Task: estimate the r²SCAN result for AuCu I (ε_[110] = +1%, uniaxial).
Answer: lowest Γ-point phonon frequency excluding acoustic modes (imaginary reported as negative) 141.9 cm⁻¹

Q: What does PET-OMat-S (machine-learned potential) give for SrHfCoAs2 (I-4m2)?
A: The lowest Γ-point phonon frequency excluding acoustic modes (imaginary reported as negative) is 77.49 cm⁻¹.

Task: estimate the PET-MAD-S 1.6 (machine-learned potential) result for MgCd3SeTe3 (No. 25).
Answer: polycrystalline shear modulus in the Voigt-Reuss-Hill approximation 12.76 GPa, polycrystalline Young's modulus (Hill) 34.54 GPa, Poisson's ratio from the Hill-averaged bulk and shear moduli 0.354, v_L (polycrystal) 3.301 km/s, S-wave velocity of the polycrystalline material 1.569 km/s and θ_D from the mean sound velocity 163.9 K

Task: estimate the HSE06 result for theta-Al2O3 (+2.4% [100] uniaxial strain, lateral dimensions fixed).
Answer: theoretical E_g^dir 6.643 eV
Experimentally, unstrained Al2O3 (α, R-3c) has a band gap of 8.7 eV (single crystal).

Task: estimate the LDA result for Be3HgTe4 (No. 215) (biaxially strained by +1.5% in the (110) plane) (remark: doubtful).
Answer: average high-frequency dielectric constant 9.243 and long-wavelength index of refraction (isotropic average) 3.040

Task: estimate the PET-OMAD-S (machine-learned potential) result for Zn5SeTe4 (No. 82).
Answer: C44 31.65 GPa, Poisson's ratio from the Hill-averaged bulk and shear moduli 0.299, v_L (polycrystal) 3.787 km/s, S-wave velocity of the polycrystalline material 2.028 km/s and θ_D from the mean sound velocity 225.4 K

Q: What does GFN1-xTB (tight binding) give for β-Sn (I41/amd) (+1.2% biaxial strain in the (100) plane) (remark: doubtful)?
A: The strain-induced change in total energy is -126.3 meV per atom and the average in-plane stress (tensile positive) is -8.014 GPa.

Q: What does r²SCAN give for BiGaO2S (No. 99)?
A: The heat of formation is -1.4 eV atom⁻¹.

Task: estimate the PBEsol result for NaPCO (No. 148).
Answer: atomic volume 16 Å^3/atom

Q: What does sX-LDA give for Xe (No. 194) (at p = 1.5 GPa)?
A: The theoretical VBM–CBM gap is 7.0 eV.
When Xe (solid, Fm-3m) at ambient pressure is measured, the band gap is 9.32 eV (4.2 K, exciton absorption series limit).

Task: estimate the PBEsol result for rhombohedral perovskite KNbO3 (+1.5% [1-100] uniaxial strain, lateral dimensions fixed).
Answer: strain-induced change in total energy 2.031 meV per atom and σ (uniaxial, tension positive) 3.287 GPa

Task: estimate the PBEsol result for Rb2LuSbTe4 (P2/m) (remark: doubtful).
Answer: effective mass of electrons 0.19 mₑ